Computed values

According to ωB97M-V//r2SCAN+rVV10, the ligand transfer F* + NbCl5 → Cl* + NbFCl4, which hands Cl to a top Al atom (originally bonded to 6 F) on α-AlF$_{3}$(01$\bar{1}$2) at its sixfold-coordinated site (A = 1.92 nm² per surface cell) (remark: r2SCAN+rVV10 missed its lab check on barriers; a higher saddle may lie on the way; a lower path may exist) has an activation barrier relative to the adsorbed state of 1.21 eV, a relative energy of the transition state, with the separated reactants as zero of -0.61 eV and a reverse activation barrier relative to the adsorbed products of 1.03 eV.
At the RPBE//r2SCAN+rVV10 level, the reaction O-Ga(NMe2)2* + H2O → O-Ga(NMe2)(OH)* + HNMe2 (co-reactant's ligand exchange; following O-H* + Ga(NMe2)3 → O-Ga(NMe2)2* + HNMe2; the grafted Ga is bonded to one O and one OH of the surface) on hydroxylated (010) surface of β-Ga$_{2}$O$_{3}$ with terminal and bridging OH densities of 5.8 and 5.8 nm⁻², respectively (lateral cell area of 1.37 nm²) (remark: r2SCAN+rVV10 missed its lab check on barriers; a higher saddle may lie on the way; the saddle covers only a later part of the step) shows an activation barrier relative to the adsorbed state of 0.59 eV and a ΔE‡ measured from the infinitely separated reactants of 0.41 eV.
At the r2SCAN+rVV10 level, the reaction O-Ge(OMe)3* + H2O → O-Ge(OH)(OMe)2* + MeOH (co-reactant's ligand exchange; following O-H* + Ge(OMe)4 → O-Ge(OMe)3* + MeOH; the grafted Ge is bonded to one O of the surface) on α-cristobalite SiO$_{2}$(101) slab with 4.9 single Si–OH groups per square nanometer of surface (lateral cell size 1.63 nm²) shows an outward dipole of the supercell after the reaction and removal of any gaseous by-product, minus that of the pre-reaction surface of -0.04 e Å.
At the r2SCAN level, an O atom (bonded to 1 In, 1 Ga and 2 Zn; 3.21 Å from the defect) at an O vacancy with one H 4.3 Å away (charge +1; as H on metal; the missing O was bonded to 3 Ga and 1 Zn; the metals nearest to the vacant site are Ga at 2.1 Å, Zn at 2.2 Å, Ga at 2.4 Å, Ga at 2.5 Å and Ga at 3.1 Å) in low-density a-InGaZnO$_{4}$ model with ρ = 5.53 g·cm⁻³ (remark: not checked against measurements; a learned potential made the glass; the structure isn't a minimum in HSE06; without the cell's charged background, about 0.2 eV higher per unit of positive charge; with the core hole its sign may differ) shows an O 1s XPS binding energy shift (initial-state approximation) referenced to the mean of all O sites in the defect-free film of 0.74 eV and an initial-state chemical shift of the O 1s XPS binding energy from the same atom's defect-free value of 0.23 eV.
According to LAK on r2SCAN geometries, the metal with the most spin at an O vacancy holding one H (charge 0; with one electron trapped on metals) in a-In-Zn-O (cation ratio In:Zn = 5:1) (remark: not checked against measurements; a learned potential made the glass; the isotropic part lacks core polarization; such forms are almost never the stable ones; most sites may ionize in a larger cell; some sites ionize in HSE06; some sites have a separate and much higher structure than the next lower charge's) has a ⟨A$_{iso}$(¹¹⁵In)⟩ over 7 sites where that is In of 2939 MHz, an A$_{iso}$(¹¹⁵In) (min. of 7 sites where that metal is In) of 1184 MHz, a highest ¹¹⁵In Fermi contact hyperfine coupling over 7 sites where the metal in question is In of 4354 MHz and a spread (1σ) of the ¹¹⁵In Fermi contact coupling constant over 7 sites where that is In of 1192 MHz.
At the r2SCAN level, a periodically ordered alloy containing 1 Ca_Ru per 16 Ru lattice sites in Ru [#194] (neutral Ru$_{15}$Ca supercell, space group P$\bar{6}$m2) shows an average lattice constant a (per host unit cell) of 2.730 angstrom and an average lattice parameter c referred to the host unit cell of 4.335 angstrom.
According to PBEsol on rescaled r2SCAN geometries, a freestanding 0.96-nm-diameter nanowire oriented along the [100] direction of cubic OsAl [#221] (modeled as a periodic Al$_{8}$Os$_{8}$ cell of 16 atoms) (remark: partly reconstructed from the ideal cut) has a Fermi-level DOS per atom of 0.868 states/(eV atom).
According to HSE06 on r2SCAN geometries, an O atom (bonded to 2 In and 2 Ga; 3.83 Å from the defect) at an O vacancy (charge +2; the missing O was bonded to 1 In and 2 Ga; nearest metals Ga at 2.1 Å, In at 2.2 Å, Ga at 2.6 Å, Ga at 2.8 Å and In at 3.6 Å) in a-In-Ga-O (cation ratio In:Ga = 2:1) (remark: such values missed their lab check; a learned potential made the glass; includes a lasting rearrangement of the glass; the sign means little, as η is near 1) has a ¹⁷O NMR quadrupolar coupling parameter C_Q of -1.56 MHz.
At the rev-vdW-DF2 level, a single Mo adatom on bare monoclinic WO3(001) (unreacted with the surface) (remark: the same calculation in r2SCAN+rVV10 missed its lab check; an atom lies within the surface; rests on an intact structure that is metastable against reacting with the surface) shows an adatom binding energy E$_{b}$, free-atom reference (positive = bound) of 5.25 eV.
At the rev-vdW-DF2 level, subsurface interstitial O under the Si-terminated MnP-type RhSi(011) surface (axes b < a < c, the most weakly bound atom of an adsorbed layer of 5.1 O atoms/nm² (4 per cell), with the others left on the surface, most stable site 2.15 to 4.3 Å deep) (remark: a host atom moved far off its site) shows a lowest of the three vibrational frequencies of O (host atoms fixed) of 307 cm⁻¹, a median of the three oxygen vibration frequencies in the rigid-lattice approximation of 386 cm⁻¹ and a highest of the three vibrational frequencies of O (host atoms fixed) of 527 cm⁻¹.
At the DD-RSH-CAM level, an I dopant on a S site ($\mathrm{I_{S}}$) in molybdenite (MoS$_{2}$) [#194] (remark: a charge may not be stable; this method missed its lab check) shows a (0/−) CTL above the VBM of 1.33 eV and a (0/−) CTL below the CBM of 0.04 eV.
According to HISS + transition-state theory with a kT/h prefactor, a near-interface O vacancy in a-Al$_{2}$O$_{3}$/β-Ga$_{2}$O$_{3}$($\bar{2}$01) (5.0 Å into the amorphous Al2O3 from interface 1, total charge +2, reaction: H in the O vacancy + H on a nearby anion → the vacancy + H2) (remark: one path at one site in one model; not checked against measurements) has a log10(k$_{forward}$ [s⁻¹]), ZPE included, at 125 °C of 10.6, a log10(k$_{forward}$ [s⁻¹]), ZPE included, at 400 °C of 11.8, a base-10 logarithm of the reverse rate constant (s⁻¹) including zero-point energy at 125 °C of -2.7 and a base-10 logarithm of the reverse rate constant (s⁻¹) including zero-point energy at 400 °C of 3.9.
According to r2SCAN on HSE06 geometries, As on N's site next to Mn on Ga's site in wurtzite GaN [P63mc] (charge -1, spin 5/2, about C3v symmetry, nucleus: Ga with 4 N at 1.96 to 1.98 Å, 5.66 Å from the atom with the most spin) (remark: the isotropic part lacks core polarization; in a test radical the isotropic part was over 25% off the all-electron value) has an A$_{iso}$(⁶⁹Ga) of -1.76 MHz and a b(⁶⁹Ga) (axial hf term, A∥ = a + 2b) of 0.23 MHz.
According to HSE06, Al on Zn's site next to Cu on Zn's site in wurtzite ZnO [P63mc] (in its lowest form at each charge) (remark: not checked against measurements) has a lowest principal value of the force dipole tensor at defect charge q = +1, Fermi level at the top of the valence band (positive when it dilates the crystal) of -4.2 eV, an intermediate principal double-force moment of the defect (elastic dipole, positive = expansive), charge +1, Fermi level at the top of the valence band of -2.0 eV and a maximum eigenvalue of the elastic dipole tensor P$_{ij}$ for q = +1 and E$_{F}$ = E$_{VBM}$ (positive = expansive) of -0.4 eV.
According to r2SCAN, an O atom (neighbours Ga at 1.87 Å (which has 4 O), Zn at 1.89 Å (3 O), Zn at 1.92 Å (3 O); 2.69 Å from the defect) at an O vacancy holding one H (charge +1; as H on metal; the missing O was bonded to 1 Ga and 2 Zn; nearest metals Ga at 1.8 Å, Zn at 1.9 Å, Zn at 2.4 Å, Zn at 3.3 Å and Zn at 3.4 Å) in a-Ga-Zn-O (cation ratio Ga:Zn = 1:2) (remark: such values missed their lab check; a learned potential made the glass) has a ¹⁷O NMR quadrupolar coupling parameter C_Q of 5.51 MHz and a quadrupolar asymmetry of 0.46.
According to HSE06 + one-dimensional multiphonon theory, the Zn-vacancy pair ($\mathrm{Zn_{Ga}}$–$\mathrm{v_{As}}$) in GaAs (net magnetization 1 μB (q = +1), 0 μB (q = 0), metastable geometry for q = 0) (remark: one charge is never the lowest (negative U); one vibration describes it poorly; such values missed their lab check badly, and real capture can be far faster) has a direct MPE hole capture cross section at room temperature (initial charge 0) of 1.1e-17 cm², a direct MPE hole capture cross section at 150 K (initial charge 0) of 2.3e-20 cm², a direct MPE hole capture cross section at 450 K (initial charge 0) of 7.6e-17 cm², a nonradiative hole capture coefficient at room temperature, direct multiphonon emission, for a centre initially in charge state 0 of 1.7e-10 cm³/s and an E$_{a}$ of the hole-capture cross-section σ$_{p}$(T) around 300 K (initial charge state q = 0) of 0.15 eV.
At the r2SCAN level, an O atom (bonded to 2 In and 2 Zn; 2.97 Å from the defect) at an O vacancy holding one H (charge -1; as H on metal; the missing O was bonded to 1 In, 1 Ga and 2 Zn; nearest metals In at 1.7 Å, Zn at 2.1 Å, Zn at 2.2 Å, Ga at 2.6 Å and Ga at 3.5 Å) in In-Ga-Zn oxide (amorphous, 1:1:2 metal atomic ratio) (remark: not checked against measurements; a learned potential made the glass; metals trap two of the electrons, and in HSE06 such forms are almost never as stable as charge +1; without the cell's charged background, about 0.2 eV higher per unit of positive charge; with the core hole its sign may differ) shows an O 1s XPS binding energy shift (initial-state approximation) referenced to the mean of all O sites in the defect-free film of 0.48 eV and an initial-state chemical shift of the O 1s XPS binding energy from the same atom's defect-free value of -0.02 eV.
According to a mean-field microkinetic model on r2SCAN+rVV10//rev-vdW-DF2 (worse than guessing on published processes), thermal ALD of Mo5Si3 on Si-terminated Mo5Si3(110) from MoF5, then Si2H6 (doses: 10 Pa for 2 s then 100 Pa for 10 s, with 5 s purges) (remark: this model missed its lab check; growth from the precursor alone may be false; some by-products' volatility is assumed; saturation is unsure, as dense layers rebuild the surface; no growth of Mo5Si3; that may be false, as this functional puts deposition too far uphill) has a net per-cycle Mo growth at 100 °C of 0.00 atoms/nm² and a net per-cycle Si growth at 100 °C of 0.00 atoms/nm².
At the ωB97X-D3(BJ) level, the transition state of the gas-phase ligand exchange Mo((CH3)3CN)2(N(CH3)2)2 + SiH2Cl2 → Mo((CH3)3CN)2(N(CH3)2)Cl + SiH2ClN(CH3)2 (singlet path) shows a length of the breaking Mo–N bond of 2.22 angstrom, a Mo-N Mayer bond order (breaking bond) of 0.38, a length of the breaking Si–Cl bond of 2.27 angstrom, a Si-Cl Mayer bond order (breaking bond) of 0.75, a bond-forming Mo···Cl distance of 2.75 angstrom and a MBO(Mo···Cl) for the bond being formed of 0.42.
According to r2SCAN+rVV10//rev-vdW-DF2, the reaction Ni(CH2CHCH2)2* → Ni(CH2CHCH2)(CH2CHCH)* + H* on Ni-terminated δ-Ni2Si(100) (axes b < a < c) precovered with 6.7 CH3 per nm² (1.05 nm² cell) (remark: the same calculation in rev-vdW-DF2 missed its lab check on clean surfaces' barriers; the surface itself rearranges; the layer rearranges into a higher form than its reference, and a lower one may exist; getting through the layer probably has a higher barrier; it binds differently on the clean surface) has a ΔE$_{a}$,app (covered − clean), with gas-phase reference states of 2.86 eV.
At the r2SCAN level, GaAs (F-43m) with Ca replacing 3.12% of the Ga atoms (6.9×10²⁰ cm⁻³) (periodic neutral impurities, r2SCAN lattice of the undoped host, spin-orbit coupling neglected) (remark: not checked against measurements) shows a free-hole density normalized to the dopant density (p/N$_{dop}$) of 1.
At the rev-vdW-DF2 level, CH$_{3}$OH* → CH$_{2}$OH* + H* on Ir(111) already carrying 7.8 × 10¹⁴ Cl adatoms/cm² (lateral cell area: 1.03 nm²) (remark: this method missed its lab check on clean surfaces' barriers; the barrier may be too high, as the path starts above the reactants' lowest state; the layer rearranges into a higher form than its reference, and a lower one may exist; the search may have missed a lower arrangement of the layer) shows an apparent activation energy relative to the gas-phase reactant of 0.47 eV and a ΔE$_{a}$,app (covered − clean), with gas-phase reference states of 0.46 eV.
According to one-shot HSE06 on r2SCAN+rVV10 orbitals and geometries, a free-standing (001) film of 6 cation layers cut from polar orthorhombic (Pca21) ZrO2 (polar axis c, with 2 × (O added as a peroxide) on each face per 27 Å² cell, faces named by its polarization as cut) (remark: not checked against measurements; the film left that phase as it relaxed, and what it became depends on the search; rough, as the bare film leaves this phase) has an energy change on O$_{2}$ uptake by the bare film to form peroxide, per oxygen atom added (negative if favored) of 0.429 eV.
According to PBEsol, HfO$_{2}$ in the polar orthorhombic (Pca2₁) phase with anion-site N (3.12%) and compensating vacancies on 1.56% of the O sites (Hf$_{32}$O$_{61}$N$_{2}$ supercell of a (001) film at -2% biaxial strain, uniform switching path where polar and spacer layers trade places in function) (remark: not checked against measurements) has an energy barrier for polarization reversal of 82.8 meV per formula unit, an end-point energy difference of the switching path (final minus initial) at fixed dopant arrangement of 39.8 meV per formula unit and a spontaneous polarization P$_{s}$ (half the switched charge along c) of 58.0 μC cm⁻².